LAK on r2SCAN geometries predicts that a Ga atom (bonded to 4 O; 3.85 Å from the defect) at an O vacancy (charge +2; the missing O was bonded to 1 In, 1 Ga and 1 Zn; nearest metals Zn at 2.0 Å, In at 2.3 Å, Ga at 2.5 Å, Zn at 3.1 Å and In at 3.3 Å) in amorphous phase of InGaZnO4 (270 K/ps quench) (remark: such values missed their lab check; a learned potential made the glass) has a quadrupole interaction constant C_Q of the ⁷¹Ga nucleus of -13.9 MHz. HSE06 on r2SCAN geometries gives a Ga atom (neighbours O at 1.83, 1.85, 1.94 and 2.15 Å; H at 1.67 Å; nearest metal Ga at 2.90 Å; 1.64 Å from the defect) at an O vacancy holding two H (charge 0; as two H on metals; the missing O was bonded to 4 Ga; nearest metals Ga at 1.6 Å, Ga at 2.1 Å, Ga at 2.3 Å, Ga at 2.3 Å and Ga at 3.2 Å) in amorphous indium gallium oxide with an atomic In:Ga ratio of 1:2 (remark: such values missed their lab check; a learned potential made the glass) a quadrupole interaction constant C_Q of the ⁷¹Ga nucleus of -24.4 MHz and a quadrupole asymmetry parameter η of 0.36. LAK on r2SCAN geometries predicts that a Ga atom (bonded to 4 O; 4.00 Å from the defect) at an O vacancy holding two H (charge +2; as one H on metal and a hydroxyl; the missing O was bonded to 1 Ga and 3 Zn; nearest metals Zn at 1.8 Å, Zn at 1.9 Å, Zn at 2.1 Å, Ga at 2.4 Å and In at 3.4 Å) in a-InGaZnO (In:Ga:Zn = 1:2:1) (remark: such values missed their lab check; a learned potential made the glass) has a quadrupole interaction constant C_Q of the ⁷¹Ga nucleus of 10.7 MHz. r2SCAN meta-GGA predicts that a Ga atom (bonded to 4 O; 3.73 Å from the defect) at an O vacancy holding two H (charge +2; as one H on metal and a hydroxyl; the missing O was bonded to 4 Zn; nearest metals Zn at 2.0 Å, Zn at 2.3 Å, Zn at 2.3 Å, Zn at 2.3 Å and Zn at 3.5 Å) in a-InGaZnO (In:Ga:Zn = 1:1:4) (remark: such values missed their lab check; a learned potential made the glass) has a quadrupole interaction constant C_Q of the ⁷¹Ga nucleus of 16.3 MHz and a quadrupole asymmetry parameter η of 0.70. r2SCAN meta-GGA gives a Ga atom (bonded to 6 O; 3.84 Å from the defect) at an O vacancy (charge 0; the missing O was bonded to 3 Ga; nearest metals Ga at 1.6 Å, Ga at 1.6 Å, Ga at 2.3 Å, Ga at 3.3 Å and Ga at 3.7 Å) in amorphous Ga-Zn oxide (Ga:Zn = 5:1) (remark: such values missed their lab check; a learned potential made the glass) a quadrupole interaction constant C_Q of the ⁷¹Ga nucleus of 10.3 MHz and a quadrupole asymmetry parameter η of 0.12. r2SCAN meta-GGA gives a Ga atom (neighbours O at 1.83, 1.85 and 1.88 Å; H at 1.66 Å; nearest metal Zn at 3.06 Å; 1.66 Å from the defect) at an O vacancy holding one H (charge +1; as H on metal; the missing O was bonded to 1 In, 2 Ga and 1 Zn; nearest metals Ga at 1.8 Å, Zn at 1.9 Å, In at 2.6 Å, Ga at 2.9 Å and Ga at 3.3 Å) in a-InGaZnO (In:Ga:Zn = 1:3:6) (remark: such values missed their lab check; a learned potential made the glass; includes a lasting rearrangement of the glass; the sign means little, as η is near 1) a quadrupole interaction constant C_Q of the ⁷¹Ga nucleus of 11.2 MHz and a quadrupole asymmetry parameter η of 0.87. r2SCAN with semicore states gives a Ga atom (bonded to 4 O at 1.79 to 1.89 Å) in amorphous In-Ga oxide (In:Ga = 3:1) (defect-free, quenched sample 3) (remark: such values missed their lab check; a learned potential made the glass) a quadrupole interaction constant C_Q of the ⁷¹Ga nucleus of 21.0 MHz. r2SCAN meta-GGA gives a Ga atom (bonded to 4 O; to 5 O without the defect; 2.50 Å from the defect) at an O vacancy (charge +2; the missing O was bonded to 2 In, 1 Ga and 1 Zn; nearest metals Zn at 2.0 Å, In at 2.3 Å, In at 2.4 Å, Ga at 2.5 Å and Ga at 2.7 Å) in amorphous In-Ga-Zn oxide (In:Ga:Zn = 4:2:3) (remark: such values missed their lab check; a learned potential made the glass) a quadrupole interaction constant C_Q of the ⁷¹Ga nucleus of 35.6 MHz and a quadrupole asymmetry parameter η of 0.18.